Simulation summary

With r2SCAN+rVV10, we obtain for Ag<sub>5</sub>Te<sub>4</sub> (I4/m) a formation energy per atom of -0.01 eV atom⁻¹.

Calculations on Na2HfSi2O7 (P-1) with r2SCAN yield a formation energy per atom of -3.03 eV atom⁻¹.

With r2SCAN+rVV10, we obtain for Sb<sub>8</sub>Se<sub>3</sub> (R-3m) a formation energy per atom of -0.11 eV atom⁻¹.

With r2SCAN, we obtain for NaAlTiO<sub>4</sub> (Pmc2<sub>1</sub>) a formation energy per atom of -3.04 eV atom⁻¹.

With r2SCAN+U+rVV10, we obtain for Y<sub>2</sub>Ga<sub>2</sub>SnGe<sub>2</sub>O<sub>12</sub> (P-1) (non-spin-polarized) a formation energy per atom of -2.52 eV atom⁻¹.

Calculations on Au2Be (I4/mmm) with optB86b-vdW yield a formation energy per atom of -0.15 eV atom⁻¹.

With r2SCAN, we obtain for In<sub>3</sub>Sn (C2/m) a formation energy per atom of 0.06 eV atom⁻¹.

Calculations on SrCa3O4 (Cmmm) with r2SCAN yield a formation energy per atom of -3.14 eV atom⁻¹.

Calculations on MnPt<sub>2</sub>Se<sub>6</sub> (C2/m) with r2SCAN yield a formation energy per atom of -0.52 eV atom⁻¹.

Calculations on GeSi<sub>2</sub>O<sub>6</sub> (C2/c) with r2SCAN yield a formation energy per atom of -2.58 eV atom⁻¹.

Calculations on Sc<sub>2</sub>Ni<sub>2</sub>Si<sub>3</sub> (Cmcm) with r2SCAN yield a formation energy per atom of -0.83 eV atom⁻¹.

Calculations on Mn (I-43m) with r2SCAN yield a formation energy per atom of 0.12 eV atom⁻¹. As measured, Mn (β, P4332) has a formation enthalpy of 2 kJ/mol (298 K).